DFT results

Q: What does PBEsol on HSE06 geometries give for Lu on Hf's site next to W on Hf's site in monoclinic HfO2 (P21/c) (charge -1, spin 1, about C1 symmetry, nucleus: Lu with 7 O at 2.15 to 2.35 Å, part of the defect, 3.3 Å from the atom with the most spin)?
A: The net unpaired spin inside the atomic Voronoi polyhedron is 0.003 electrons.

Task: estimate the DD-PBE0 on HSE06 geometries result for a sulfur–phosphorus defect pair (S<sub>O</sub>–P<sub>Si</sub>) in low quartz (SiO<sub>2</sub>) (charge 0, spin 1/2, about C1 symmetry, nucleus: Si with 3 O at 1.61 to 1.62 Å and 1 S at 2.06 Å, 3.32 Å from the atom with the most spin) (remark: this charge is never the stable one).
Answer: net unpaired spin inside the atomic Voronoi polyhedron 0.008 electrons

Task: estimate the r²SCAN on HSE06 geometries result for a vacancy–carbon defect pair (V<sub>As</sub>–C<sub>As</sub>) in cubic GaAs (charge +1, spin 1/2, about Cs symmetry, nucleus: Ga with 1 C at 1.98 Å and 2 As at 2.46 Å, 4.74 Å from the atom with the most spin) (remark: this charge is never the stable one).
Answer: net unpaired spin inside the atomic Voronoi polyhedron 0.031 electrons

Q: What does HSE06 give for a fluorine–carbon defect pair (F<sub>O</sub>–C<sub>O</sub>) in ordered Hf<sub>0.5</sub>Zr<sub>0.5</sub>O<sub>2</sub> (Pc) (polar orthorhombic phase, Hf and Zr in alternate (001) planes, charge 0, spin 1/2, on the O site with 1 Hf and 2 Zr at a mean 2.11 Å and the O site with 2 Hf and 2 Zr at a mean 2.19 Å, about C1 symmetry, nucleus: Hf with 6 O at 2.07 to 2.31 Å and 1 C at 2.26 Å, 2.26 Å from the atom with the most spin) (remark: this charge is never the stable one)?
A: The net unpaired spin inside the atomic Voronoi polyhedron is 0.048 electrons, the s-projected spin magnetization within the atom's PAW sphere is 0.002 electrons, the p-orbital spin population in the atom's PAW sphere is 0.007 electrons and the N<sub>d</sub>↑ − N<sub>d</sub>↓ in the atom's PAW sphere is 0.032 electrons.

Task: estimate the PBEsol on HSE06 geometries result for a gallium–chlorine defect pair (Ga<sub>Al</sub>–Cl<sub>O</sub>) in corundum (Al<sub>2</sub>O<sub>3</sub>) (charge +2, spin 1/2, about C1 symmetry, nucleus: Al with 6 O at 1.81 to 2.02 Å, 1.86 Å from the atom with the most spin).
Answer: net unpaired spin inside the atomic Voronoi polyhedron -0.004 electrons

Task: estimate the HSE06 result for an iridium-for-titanium substitution in rutile TiO<sub>2</sub> (P4<sub>2</sub>/mnm) (charge +3, spin 1, about D2h symmetry, nucleus: Ir with 6 O at 1.88 to 1.89 Å, part of the defect and with the most spin) (remark: the ground state is unsure).
Answer: net unpaired spin inside the atomic Voronoi polyhedron 1.047 electrons, s-projected spin magnetization within the atom's PAW sphere 0.058 electrons, p-orbital spin population in the atom's PAW sphere 0.006 electrons, N<sub>d</sub>↑ − N<sub>d</sub>↓ in the atom's PAW sphere 1.070 electrons and f-orbital spin population in the atom's PAW sphere -0.001 electrons

Task: estimate the DD-PBE0 on HSE06 geometries result for a bismuth substitutional in diamond cubic Si (charge 0, spin 1/2, about Td symmetry, nucleus: Si with 4 Si at 2.35 to 2.36 Å, 5.78 Å from the atom with the most spin, mean of 12 alike) (remark: the cell is far too small for this state).
Answer: net unpaired spin inside the atomic Voronoi polyhedron 0.004 electrons

Task: estimate the DD-PBE0 on HSE06 geometries result for a copper-for-hafnium substitution in HfSiO<sub>4</sub> (I4<sub>1</sub>/amd) (charge -2, spin 1/2, about C2v symmetry, nucleus: Hf with 8 O at 2.01 to 2.30 Å, 3.57 Å from the atom with the most spin, mean of 2 alike).
Answer: net unpaired spin inside the atomic Voronoi polyhedron 0.000 electrons

Q: What does DD-PBE0 on HSE06 geometries give for Os on Si's site in 4H-SiC (P63mc) (4H polytype, charge +1, spin 1/2, on the quasi-cubic site of Si, about Cs symmetry, nucleus: Si with 4 C at 1.88 to 1.90 Å, 3.15 Å from the atom with the most spin)?
A: The net unpaired spin inside the atomic Voronoi polyhedron is 0.000 electrons.

Q: What does PBEsol on HSE06 geometries give for Ga on P's site in zinc-blende GaP (F-43m) (charge +1, spin 3/2, about Td symmetry, nucleus: Ga with 3 P at 2.34 Å and 1 Ga at 2.54 Å, 2.54 Å from the atom with the most spin, mean of 4 alike) (remark: the ground state is unsure)?
A: The net unpaired spin inside the atomic Voronoi polyhedron is 0.196 electrons.

Q: What does HSE06 give for a platinum-for-silicon substitution in zinc-blende Si<sub>0.5</sub>Ge<sub>0.5</sub> (an ordered alloy, charge +1, spin 1/2, about C3v symmetry, nucleus: Ge with 3 Si at 2.39 to 2.42 Å and 1 Pt at 2.43 Å, 2.43 Å from the atom with the most spin, mean of 3 alike) (remark: sensitive to the k-mesh)?
A: The net unpaired spin inside the atomic Voronoi polyhedron is 0.040 electrons, the s-projected spin magnetization within the atom's PAW sphere is 0.001 electrons, the p-orbital spin population in the atom's PAW sphere is 0.013 electrons and the N<sub>d</sub>↑ − N<sub>d</sub>↓ in the atom's PAW sphere is 0.005 electrons.

Q: What does PBEsol on HSE06 geometries give for F on O's site next to Hf on La's site in hexagonal La2O3 (P-3m1) (charge -1, spin 1/2, on the O site with 6 La at a mean 2.73 Å, about C1 symmetry, nucleus: Hf with 5 O at 2.04 to 2.13 Å, part of the defect, 4.2 Å from the atom with the most spin) (remark: the cell is far too small for this state)?
A: The net unpaired spin inside the atomic Voronoi polyhedron is 0.006 electrons.

Task: estimate the HSE06 result for La on Zr's site next to interstitial H in ZrSiO4 (I41/amd) (charge +2, spin 1, about C1 symmetry, nucleus: La with 8 O at 2.32 to 2.48 Å and 1 H at 2.67 Å, part of the defect, 4.73 Å from the atom with the most spin) (remark: the defect's images may have set the spin's place).
Answer: net unpaired spin inside the atomic Voronoi polyhedron 0.011 electrons, s-projected spin magnetization within the atom's PAW sphere 0.002 electrons, p-orbital spin population in the atom's PAW sphere 0.009 electrons and f-orbital spin population in the atom's PAW sphere 0.001 electrons

Q: What does DD-PBE0 on HSE06 geometries give for a nickel-for-magnesium substitution in rock-salt MgO (charge -1, spin 1/2, about D2h symmetry, nucleus: Ni with 6 O at 2.15 to 2.26 Å, part of the defect and with the most spin)?
A: The net unpaired spin inside the atomic Voronoi polyhedron is 0.956 electrons.

Task: estimate the PBEsol on HSE06 geometries result for a technetium-for-zirconium substitution in monoclinic ZrO<sub>2</sub> (charge 0, spin 3/2, about C1 symmetry, nucleus: Tc with 6 O at 1.94 to 2.16 Å, part of the defect and with the most spin).
Answer: net unpaired spin inside the atomic Voronoi polyhedron 2.263 electrons

Q: What does PBEsol on HSE06 geometries give for a rhenium-for-titanium substitution in tetragonal SrTiO<sub>3</sub> (I4/mcm) (charge +2, spin 1/2, about C1 symmetry, nucleus: Re with 6 O at 1.84 to 1.96 Å, part of the defect and with the most spin) (remark: some of the distortion may be the host's own)?
A: The net unpaired spin inside the atomic Voronoi polyhedron is 0.487 electrons.

Task: estimate the DD-PBE0 on HSE06 geometries result for a ruthenium substitutional in Ge-I (at the measured lattice, charge -1, spin 1/2, about C3v symmetry, nucleus: Ge with 4 Ge at 2.45 Å, 6.23 Å from the atom with the most spin, mean of 3 alike) (remark: sensitive to the k-mesh).
Answer: net unpaired spin inside the atomic Voronoi polyhedron 0.022 electrons

Task: estimate the HSE06 result for As on N's site next to P on N's site in wurtzite GaN (P63mc) (charge +1, spin 1/2, about C1 symmetry, nucleus: Ga with 2 N at 1.87 Å, 1 P at 2.23 Å and 1 As at 2.30 Å, 2.3 Å from the atom with the most spin).
Answer: net unpaired spin inside the atomic Voronoi polyhedron 0.057 electrons, s-projected spin magnetization within the atom's PAW sphere -0.002 electrons, p-orbital spin population in the atom's PAW sphere 0.038 electrons and N<sub>d</sub>↑ − N<sub>d</sub>↓ in the atom's PAW sphere 0.014 electrons

Q: What does HSE06 give for a phosphorus–phosphorus defect pair (P<sub>In</sub>–P<sub>In</sub>) in cubic InP (F-43m) (charge +1, spin 1/2, about C1 symmetry, nucleus: In with 4 P at 2.54 to 2.67 Å, 2.55 Å from the atom with the most spin) (remark: this charge is never the stable one)?
A: The net unpaired spin inside the atomic Voronoi polyhedron is 0.036 electrons, the s-projected spin magnetization within the atom's PAW sphere is 0.007 electrons, the p-orbital spin population in the atom's PAW sphere is 0.012 electrons and the N<sub>d</sub>↑ − N<sub>d</sub>↓ in the atom's PAW sphere is 0.008 electrons.

Q: What does HSE06 give for a nickel-for-silicon substitution in Si<sub>2</sub>N<sub>2</sub>O (Cmc2<sub>1</sub>) (charge -2, spin 1, about C1 symmetry, nucleus: Si with 1 O at 1.57 Å and 3 N at 1.74 to 1.75 Å, 3.06 Å from the atom with the most spin)?
A: The net unpaired spin inside the atomic Voronoi polyhedron is 0.005 electrons, the s-projected spin magnetization within the atom's PAW sphere is 0.002 electrons, the p-orbital spin population in the atom's PAW sphere is 0.003 electrons and the N<sub>d</sub>↑ − N<sub>d</sub>↓ in the atom's PAW sphere is 0.002 electrons.

Task: estimate the r²SCAN on HSE06 geometries result for a cadmium-for-silicon substitution in beta-Si<sub>3</sub>N<sub>4</sub> (charge -1, spin 1/2, about Cs symmetry, nucleus: Si with 4 N at 1.72 to 1.73 Å, 1.73 Å from the atom with the most spin, the lower in isotropic coupling's size of 2 such).
Answer: net unpaired spin inside the atomic Voronoi polyhedron 0.005 electrons

Q: What does PBEsol on HSE06 geometries give for Ta on Sn's site next to a vacancy of Sn in rutile SnO2 (P42/mnm) (charge -2, spin 1/2, about C1 symmetry, nucleus: Sn with 6 O at 2.06 to 2.08 Å, 3.57 Å from the atom with the most spin)?
A: The net unpaired spin inside the atomic Voronoi polyhedron is -0.001 electrons.

Task: estimate the HSE06 result for Ir on Zn's site in wurtzite ZnO (P63mc) (charge 0, spin 3/2, about C3v symmetry, nucleus: Ir with 4 O at 2.13 to 2.15 Å, part of the defect and with the most spin).
Answer: net unpaired spin inside the atomic Voronoi polyhedron 2.287 electrons, s-projected spin magnetization within the atom's PAW sphere 0.087 electrons, p-orbital spin population in the atom's PAW sphere 0.031 electrons, N<sub>d</sub>↑ − N<sub>d</sub>↓ in the atom's PAW sphere 2.048 electrons and f-orbital spin population in the atom's PAW sphere 0.001 electrons